DFT results

gaseous RuOF, name: fluorooxoruthenium / r2SCAN-D4//ωB97X-D3(BJ) (remark: not checked against measurements; a ground state's spin is unsure) / VIE: 9.25 eV / AIE: 9.21 eV / EA_v: 1.86 eV / EA_ad: 2.15 eV / vertical detachment energy (VDE) of the anion: 2.66 eV
isolated neutral Al–Nb atom pair, most stable electronic state found, E = 0 for the dissociated atoms / scalar-relativistic r2SCAN (remark: not checked against measurements) / potential energy of interaction with the atoms 0.2 Å apart: 9909.4 eV / potential energy of interaction with the atoms 0.25 Å apart: 6092.3 eV / potential energy of interaction with the atoms 0.3 Å apart: 3968.3 eV / potential energy of interaction with the atoms 0.35 Å apart: 2728.8 eV / potential energy of interaction with the atoms 0.4 Å apart: 1962.7 eV / potential energy of interaction with the atoms 0.45 Å apart: 1445.3 eV
bare W(110), reaction C2H5O* + H2 → EtOH + H* at a full inhibitor layer of ethanol (bound by EtOH → C2H5O* + ½ H2; 6.7 per nm²), 1.48 nm² cell / RPBE//r2SCAN+rVV10 (remark: r2SCAN+rVV10 missed its lab check on layers' densities and losses) / E(adsorbed products) − E(separated reactants): 0.22 eV / reaction energy to the fully separated products, referenced to the separated reactants: -0.66 eV / ΔE, separated reactants → separated products, annealed surface: -0.81 eV / product desorption energy: -0.88 eV
AlN(0001) with 0.75 ML NH₂ + 0.25 ML NH₃ on the surface Al atoms, reaction N-H* + Ru(PhEt)(Et-chd) → N-Ru(PhEt)(Et-chd·H)* (Ru(PhEt)(Et-chd) = (1-ethyl-1,4-cyclohexadiene)(ethylbenzene)ruthenium), surface cell area 1.00 nm² / rev-vdW-DF2//r2SCAN+rVV10 (remark: r2SCAN+rVV10 missed its lab check on barriers; a lower path may exist; the polar slab has an unscreened field) / ETS relative to the separated reactants: 1.94 eV
RuO adsorbed on CsCl-type RuSi(110) with Ru/Si termination / rev-vdW-DF2 (remark: this method missed its lab check) / formation energy (reference species: Ru(s), H₂O(g), H₂(g)): 1.87 eV
InGaZnO₄ (IGZO) (space group P2/m, no. 10), point defect Fe_Ga, Ga and Zn ordered in rows, charge 0, spin 5/2, about Cs symmetry, nucleus: O with 1 Fe at 1.89 Å, 2 Zn at 1.97 Å and 1 Ga at 2.17 Å, 1.89 Å from the atom with the most spin / HSE06 / principal component of A(¹⁷O) with the smallest absolute value: -9.19 MHz / ¹⁷O principal hyperfine coupling constant (middle by magnitude): -10.7 MHz / ¹⁷O A-tensor eigenvalue of largest magnitude: -17.5 MHz / core correction A1c to the ¹⁷O Fermi-contact hyperfine coupling: 4.74 MHz
CN* on Si/Ti-terminated Ti₅Si₃(0001), supercell area of 1.44 nm² / optB88-vdW//rev-vdW-DF2 (remark: not checked against measurements; the surface itself rearranges; its magnetic state may differ from rev-vdW-DF2's; the program warned about an electronic state) / ΔEf per adsorbate at θ = 5.6 nm⁻² (ref. CH₄(g), NH₃(g), H₂(g)): 1.45 eV / ΔEf per adsorbate at θ = 11.1 nm⁻² (ref. CH₄(g), NH₃(g), H₂(g)): 2.05 eV
amorphous oxide with a metal composition of In:Ga:Zn = 1:3:2, O atom (neighbours Ga at 1.88 Å (which has 5 O), Zn at 2.01 Å (4 O), Zn at 2.02 Å (4 O), Ga at 2.07 Å (4 O); 2.43 Å from the defect) at interstitial H (charge -1; as H on metal; nearest metals Ga at 1.5 Å, Zn at 2.6 Å, Ga at 3.0 Å, Ga at 3.0 Å and Ga at 3.1 Å) / HSE06 on r2SCAN geometries (remark: such values missed their lab check; a learned potential made the glass; usually not the lowest form at this charge) / nuclear quadrupole coupling constant C_Q of ¹⁷O: -2.49 MHz / ηQ: 0.43
Mo-doped In₂O₃ (Ia-3, 6.25% of In sites substituted, 1.9×10²¹ cm⁻³), periodic supercell, dopant charge state q = 0, site next to 6 O, undoped r2SCAN cell parameters, site point group -3, SOC not included / LAK on r2SCAN geometries (remark: not checked against measurements; another form is close in energy, and other methods may prefer it; dopant states pin the Fermi level, so the carrier count is an estimate) / valence-band shift ΔEv relative to the undoped crystal, aligned at the host cores: -0.048 eV / fraction of spectral weight preserved at the valence band edge: 85 % / molybdenum character of the valence band edge: 0.5 % / VBM exchange splitting ΔEex (minority − majority): 0.032 eV / CBM shift upon doping, with host-core alignment: 0.131 eV / spectral weight retained by the conduction band edge: 77 %
polar orthorhombic (Pca21) HfO2 with Al on 6.25% of the cation sites, compensating vacancies on 1.56% of the O sites and uncompensated vacancies on 1.56% of the O sites, stress-free, one quasi-random Hf30Al2O62 cell, lowest unconstrained path found for polarization reversal in 32 formula units / r2SCAN+rVV10 (remark: the saddle is unconfirmed) / cell volume per cation at the saddle point: 32.85 Å^3 / calculated band gap Eg (at the transition state): 1.79 eV
F-43m 3C-SiC with 0.926% Sb occupancy of the Si site (4.5×10²⁰ cm⁻³), neutral dopants in a periodic supercell, undoped r2SCAN lattice parameters, without SOC / TASK on r2SCAN geometries (remark: not checked against measurements) / v_doped/v_undoped (band velocity at the Fermi surface, supercell folding corrected): 1 / fraction of spectral weight remaining in the unfolded band at the Fermi surface (FS): 99 % / proportion of the band's wavefunction weight on Sb sites at E = EF: 3.2 % / site-projected band weight at the Fermi surface (replaced atom, before doping): 0.6 %
F⁺ elimination from ReF₄⁺ in vacuum to yield ReF₃ / ωB97M-V//ωB97X-D3(BJ) (remark: not checked against measurements) / ΔE_diss(0 K): 12.18 eV
polar orthorhombic (Pca21) HfO2 with Y on 6.25% of the cation sites and Nb on 6.25% of the cation sites, stress-free, one quasi-random Hf28Y2Nb2O64 cell / HSE06 on r2SCAN+rVV10 geometries (remark: not checked against measurements) / calculated band gap Eg (counting any defect levels): 4.66 eV
gas-phase reaction CHF3 → CF3 + H / ωB97M-V//PBE0-D3(BJ) / bond dissociation enthalpy at 298 K: 445.8 kJ mol⁻¹ / free energy change ΔG for the reaction at 298 K, 1 bar: 410 kJ mol⁻¹ / free energy change ΔG for the reaction at 500 K, 1 bar: 385 kJ mol⁻¹ / free energy change ΔG for the reaction at 700 K, 1 bar: 359 kJ mol⁻¹
aqueous equilibrium [Al(H2O)6]³⁺ + C10H12N2O8⁴⁻ ⇌ [Al(C10H12N2O8)]⁻ + 6 H2O, ligand, in any protonation state: ethylenediaminetetraacetate / PBE0-D3(BJ)/SMD//B3LYP-D4 with no outer waters (remark: the same calculation in ωB97M-V/SMD missed its lab check; the method's mean absolute error on like measurements is 8.8 log units) / base-10 logarithm of the binding constant K at 25 °C: 67.2
fluorinated (0001)-oriented alpha-phase Al₂O₃, fluorine areal density 15.3×10¹⁴ cm⁻², top Al atom (originally bonded to 3 O and 3 F) carrying 2 Cl (the surface has 2 F fewer), 1.37 nm² supercell / r2SCAN+rVV10 (remark: a state may be metastable) / Al Bader charge: 2.57 e / total net charge on the ligands (Bader): -1.62 e / outward relaxation of the Al atom: 0.08 Å / minimum Al-surface bond length: 1.77 Å / Nb(Al–surface), remaining: 4